{"formula": "zinc-blende ZnTe", "case": "Cl–P defect pair (Cl_Te–P_Te), charge 0, Cs symmetry, local vibrational mode: the 3rd highest of 9, mainly a stretch of Zn-P", "xc": "r²SCAN", "share of the mode's kinetic energy (on the defect's P)": 0.77, "share of the mode's kinetic energy (on a Zn 2.34 Å from the defect's P)": 0.16, "share of the mode's kinetic energy (on a Zn 2.28 Å from the defect's P)": 0.05, "angle of the motion from a ⟨111⟩ direction (for the defect's P) [degrees]": 12}
{"formula": "zinc-blende AlAs", "sg": "F-43m", "case": "C on As's site next to O on As's site, charge 0, Cs symmetry, local vibrational mode: the 2nd highest of 12 found about its light atoms", "xc": "r²SCAN", "remark": "further local modes may be missing", "share of the mode's kinetic energy (on the defect's C)": 0.83, "share of the mode's kinetic energy (on an Al 2.04 Å from the defect's C, the higher in share of 2 such)": 0.07, "share of the mode's kinetic energy (on an Al 2.04 Å from the defect's C, the lower in share of 2 such)": 0.07, "angle of the motion from a ⟨110⟩ direction (for the defect's C) [degrees]": 0}
{"formula": "wurtzite AlN", "case": "B–Si defect pair (B_Al–Si_Al), charge -1, C1 symmetry, local vibrational mode: the 4th highest of 4, in a phonon gap", "xc": "r²SCAN", "share of the mode's kinetic energy (on the defect's B)": 0.17, "share of the mode's kinetic energy (on a nearby Al, the higher in share of 2 such)": 0.10, "share of the mode's kinetic energy (on a nearby Al, the lower in share of 2 such)": 0.08, "share of the mode's kinetic energy (on an N 1.67 Å from the defect's B, the higher in share of 2 such)": 0.08, "share of the mode's kinetic energy (on an N 1.67 Å from the defect's B, the lower in share of 2 such)": 0.05}
{"formula": "alpha-Al2O3", "sg": "R-3c", "case": "C on Al's site next to F on O's site, charge +3, C1 symmetry, local vibrational mode: the 3rd highest of 3, mostly of atoms other than the defect's C and F", "xc": "r²SCAN", "share of the mode's kinetic energy (on an O 1.30 Å from the defect's C, the highest in share of 3 such)": 0.34, "share of the mode's kinetic energy (on an O 1.30 Å from the defect's C, the 2nd highest in share of 3 such)": 0.33, "share of the mode's kinetic energy (on an O 1.30 Å from the defect's C, the 3rd highest in share of 3 such)": 0.33}
{"formula": "wurtzite GaN", "sg": "P63mc", "case": "B on Ga's site next to In on Ga's site, charge 0, C1 symmetry, local vibrational mode: the highest of 7 found about its light atoms", "xc": "r²SCAN", "remark": "the defect has a further local mode, which wasn't calculated; may lie within the host's longitudinal optical band", "share of the mode's kinetic energy (on the defect's B)": 0.49, "share of the mode's kinetic energy (on an N 1.69 Å from the defect's B)": 0.10, "share of the mode's kinetic energy (on an N 1.68 Å from the defect's B)": 0.08, "share of the mode's kinetic energy (on an N 1.64 Å from the defect's B)": 0.07, "share of the mode's kinetic energy (on an N 1.62 Å from the defect's B)": 0.05, "angle of the motion from the c axis (for the defect's B) [degrees]": 77}
{"formula": "2H-WSe₂", "case": "Cl–N defect pair (Cl_Se–N_Se), 2H polytype, at the measured lattice, charge 0, C3v symmetry, local vibrational mode: the highest of 3, 2-fold degenerate", "xc": "r²SCAN", "share of the mode's kinetic energy (on the defect's N)": 0.96}
{"formula": "wurtzite ZnO", "sg": "P63mc", "case": "S on O's site next to a vacancy of O, charge 0, Cs symmetry, local vibrational mode: the highest of 3, in a phonon gap", "xc": "r²SCAN", "share of the mode's kinetic energy (on the defect's S)": 0.68, "share of the mode's kinetic energy (on a Zn 2.24 Å from the defect's S)": 0.11, "share of the mode's kinetic energy (on a Zn 2.25 Å from the defect's S)": 0.10, "angle of the motion from the c axis (for the defect's S) [degrees]": 88}
{"formula": "ordered Hf₀.₅Zr₀.₅O₂", "sg": "Pc", "case": "Mg–Si defect pair (Mg_Hf–Si_Hf), polar orthorhombic phase, Hf and Zr in alternate (001) planes, charge -2, C1 symmetry, local vibrational mode: the 3rd highest of 3, mostly of atoms other than the defect's Si", "xc": "r²SCAN", "share of the mode's kinetic energy (on an O 1.65 Å from the defect's Si)": 0.45, "share of the mode's kinetic energy (on an O 1.64 Å from the defect's Si)": 0.20, "share of the mode's kinetic energy (on an O 1.60 Å from the defect's Si)": 0.17, "share of the mode's kinetic energy (on an O 1.69 Å from the defect's Si)": 0.08, "share of the mode's kinetic energy (on the defect's Si)": 0.04}
{"formula": "zinc-blende SiGe", "sg": "F-43m", "case": "B on Ge's site next to a vacancy of Si, an ordered alloy, charge 0, C3v symmetry, local vibrational mode: the 2nd highest of 3, in a phonon gap", "xc": "r²SCAN", "remark": "may depend on the cell's size and k-points", "share of the mode's kinetic energy (on the defect's B)": 0.41, "share of the mode's kinetic energy (on a Si 2.03 Å from the defect's B, the highest in share of 3 such)": 0.12, "share of the mode's kinetic energy (on a Si 2.03 Å from the defect's B, the 2nd highest in share of 3 such)": 0.11, "share of the mode's kinetic energy (on a Si 2.03 Å from the defect's B, the 3rd highest in share of 3 such)": 0.10, "share of the mode's kinetic energy (on a nearby Ge, the higher in share of 2 such)": 0.07, "share of the mode's kinetic energy (on a nearby Ge, the lower in share of 2 such)": 0.06}
{"formula": "hexagonal La₂O₃", "case": "Al–Ge defect pair (Al_La–Ge_La), charge -1, C1 but nearly Cs symmetry, local vibrational mode: the 3rd highest of 4, mainly a stretch of O-Al", "xc": "r²SCAN", "share of the mode's kinetic energy (on an O 1.81 Å from the defect's Al)": 0.42, "share of the mode's kinetic energy (on an O 1.83 Å from the defect's Al)": 0.26, "share of the mode's kinetic energy (on the defect's Al)": 0.23, "share of the mode's kinetic energy (on an O 1.77 Å from the defect's Al)": 0.03, "angle of the motion from the c axis (for the defect's Al) [degrees]": 68}
{"formula": "hafnon (HfSiO₄)", "case": "Si–vacancy defect pair (Si_Hf–Va_Hf), charge -4, C2 symmetry, local vibrational mode: the highest of 3 found about its light atoms, in a phonon gap", "xc": "r²SCAN", "share of the mode's kinetic energy (on an O 1.67 Å from the defect's Si, the lower in share of 2 such)": 0.03, "angle of the motion from the c axis (for the defect's Si) [degrees]": 4}
{"formula": "4H-SiC", "case": "C-on-Si antisite complexed with a vanadium-for-Si substitution, 4H polytype, charge -1, C1 symmetry, local vibrational mode: the 4th highest of 5 found about its light atoms, mostly of atoms other than the defect's C, in a phonon gap", "xc": "r²SCAN", "remark": "the defect has a further local mode, which wasn't calculated", "share of the mode's kinetic energy (on a C 1.61 Å from the defect's C)": 0.29, "share of the mode's kinetic energy (on a nearby C)": 0.16, "share of the mode's kinetic energy (on a C 1.70 Å from the defect's C)": 0.14, "share of the mode's kinetic energy (on a C 1.67 Å from the defect's C)": 0.10, "share of the mode's kinetic energy (on a C 1.69 Å from the defect's C)": 0.03, "share of the mode's kinetic energy (on a nearby V)": 0.03}
{"formula": "cubic InP", "sg": "F-43m", "case": "Be–S defect pair (Be_In–S_P), charge 0, C3v symmetry, local vibrational mode: the 6th highest of 6, mostly of atoms other than the defect's Be, in a phonon gap", "xc": "r²SCAN", "share of the mode's kinetic energy (on an S 2.41 Å from the defect's Be)": 0.73, "share of the mode's kinetic energy (on the defect's Be)": 0.07}
{"formula": "rhombohedral LaAlO₃", "case": "Mg–Si defect pair (Mg_Al–Si_Al), charge 0, C1 symmetry, local vibrational mode: the only one, mostly of atoms other than the defect's Si", "xc": "r²SCAN", "remark": "may lie within the host's longitudinal optical band", "share of the mode's kinetic energy (on an O 1.75 Å from the defect's Si)": 0.22, "share of the mode's kinetic energy (on a nearby O, the highest in share of 4 such)": 0.09, "share of the mode's kinetic energy (on a nearby O, the 2nd highest in share of 4 such)": 0.08, "share of the mode's kinetic energy (on a nearby O, the 3rd highest in share of 4 such)": 0.08, "share of the mode's kinetic energy (on the defect's Si)": 0.07, "share of the mode's kinetic energy (on a nearby O, the 4th highest in share of 4 such)": 0.07}
{"formula": "zinc-blende GaAs", "sg": "F-43m", "case": "B on Ga's site next to O on As's site, charge -1, Cs symmetry, local vibrational mode: the 2nd highest of 4", "xc": "r²SCAN", "share of the mode's kinetic energy (on the defect's B)": 0.91, "share of the mode's kinetic energy (on the defect's O)": 0.04, "share of the mode's kinetic energy (on an As 2.13 Å from the defect's B, the higher in share of 2 such)": 0.02, "share of the mode's kinetic energy (on an As 2.13 Å from the defect's B, the lower in share of 2 such)": 0.02, "angle of the motion from a ⟨110⟩ direction (for the defect's B) [degrees]": 0}
{"formula": "polar orthorhombic HfO₂", "sg": "Pca2₁", "case": "Zr–H defect pair (Zr_Hf–Hᵢ), charge -1, C1 symmetry, local vibrational mode: the 2nd highest of 3", "xc": "r²SCAN", "share of the mode's kinetic energy (on the defect's H)": 0.97}
{"formula": "CuAu-I ordered In₀.₅Ga₀.₅As", "sg": "P-4m2", "case": "C–Te defect pair (C_As–Te_As), In and Ga in alternate (001) planes (the real alloy is mostly random), charge 0, Cs symmetry, local vibrational mode: the highest of 3, mainly a stretch of Ga-C", "xc": "r²SCAN", "share of the mode's kinetic energy (on the defect's C)": 0.93, "share of the mode's kinetic energy (on a Ga 2.02 Å from the defect's C)": 0.06, "angle of the motion from the c axis (for the defect's C) [degrees]": 50}
{"formula": "m-ZrO₂", "case": "N–Y defect pair (N_O–Y_Zr), charge +1, at a 3-fold site of O, C1 symmetry, local vibrational mode: the only one, mainly a stretch of O-N", "xc": "r²SCAN", "share of the mode's kinetic energy (on the defect's N)": 0.54, "share of the mode's kinetic energy (on an O 1.39 Å from the defect's N)": 0.45}
{"formula": "cubic ZnSe", "case": "Cl–N defect pair (Cl_Se–N_Se), charge 0, Cs symmetry, local vibrational mode: the 2nd highest of 4", "xc": "r²SCAN", "share of the mode's kinetic energy (on the defect's N)": 0.92, "share of the mode's kinetic energy (on a Zn 1.97 Å from the defect's N, the higher in share of 2 such)": 0.04, "share of the mode's kinetic energy (on a Zn 1.97 Å from the defect's N, the lower in share of 2 such)": 0.04, "angle of the motion from a ⟨110⟩ direction (for the defect's N) [degrees]": 1}
{"formula": "diamond cubic Si", "sg": "Fd-3m", "case": "Pt on Si's site next to S on Si's site, charge -2, C1 symmetry, local vibrational mode: the 2nd highest of 2, mostly of atoms other than the defect's S", "xc": "r²SCAN", "remark": "less sure, as it changed much in a smaller cell", "share of the mode's kinetic energy (on a Si 2.11 Å from the defect's S)": 0.27, "share of the mode's kinetic energy (on a Si 2.10 Å from the defect's S)": 0.18, "share of the mode's kinetic energy (on a nearby Si, the higher in share of 2 such)": 0.15, "share of the mode's kinetic energy (on the defect's S)": 0.09, "share of the mode's kinetic energy (on a nearby Si, the lower in share of 2 such)": 0.07}
{"formula": "Ge-I", "case": "P–Sn defect pair (P_Ge–Sn_Ge), at the measured lattice, charge +1, C3v symmetry, local vibrational mode: the 2nd highest of 2", "xc": "r²SCAN", "share of the mode's kinetic energy (on the defect's P)": 0.81, "share of the mode's kinetic energy (on a Sn 2.57 Å from the defect's P)": 0.06, "share of the mode's kinetic energy (on a Ge 2.41 Å from the defect's P, the highest in share of 3 such)": 0.04, "share of the mode's kinetic energy (on a Ge 2.41 Å from the defect's P, the 2nd highest in share of 3 such)": 0.03, "share of the mode's kinetic energy (on a Ge 2.41 Å from the defect's P, the 3rd highest in share of 3 such)": 0.02, "angle of the motion from a ⟨111⟩ direction (for the defect's P) [degrees]": 7}
{"formula": "3C-GaP", "case": "vacancy–H defect pair (Va_Ga–Hᵢ), charge -2, C3v symmetry, local vibrational mode: the 2nd highest of 3, a bend or wag of H across its bond to P, 2-fold degenerate", "xc": "r²SCAN", "share of the mode's kinetic energy (on the defect's H)": 0.91, "share of the mode's kinetic energy (on a P 1.42 Å from the defect's H)": 0.07}
{"formula": "2H-MoS₂", "sg": "P6₃/mmc", "case": "Nb–O defect pair (Nb_Mo–O_S), 2H polytype, at the measured lattice, charge -1, Cs symmetry, local vibrational mode: the 3rd highest of 4", "xc": "r²SCAN", "remark": "may lie within the host's longitudinal optical band", "share of the mode's kinetic energy (on the defect's O)": 0.87, "share of the mode's kinetic energy (on a Nb 2.08 Å from the defect's O)": 0.04, "share of the mode's kinetic energy (on a Mo 2.06 Å from the defect's O, the higher in share of 2 such)": 0.03, "share of the mode's kinetic energy (on a Mo 2.06 Å from the defect's O, the lower in share of 2 such)": 0.03, "angle of the motion from the c axis (for the defect's O) [degrees]": 89}
{"formula": "C-type Y₂O₃", "case": "Al–Al defect pair (Al_Y–Al_Y), charge 0, C1 symmetry, local vibrational mode: the 2nd highest of 3, mainly a stretch of O-Al", "xc": "r²SCAN", "remark": "the structure may be metastable in r2SCAN; may lie within the host's longitudinal optical band", "share of the mode's kinetic energy (on an O 1.83 Å from the defect's Al)": 0.50, "share of the mode's kinetic energy (on the defect's Al with the shorter distance to its nearest O)": 0.13, "share of the mode's kinetic energy (on an O 1.82 Å from the defect's Al)": 0.06, "share of the mode's kinetic energy (on an O 1.85 Å from the defect's Al)": 0.05, "share of the mode's kinetic energy (on a nearby O)": 0.03}
{"formula": "alpha-CaF₂", "case": "O–O defect pair (O_F–O_F), charge +1, D2h symmetry, local vibrational mode: the highest of 2, mainly a stretch of O-O", "xc": "r²SCAN", "share of the mode's kinetic energy (on one of the defect's two O)": 0.50, "share of the mode's kinetic energy (on the other of the defect's two O)": 0.50, "angle of the motion from a ⟨100⟩ direction (for the other of the defect's two O) [degrees]": 0}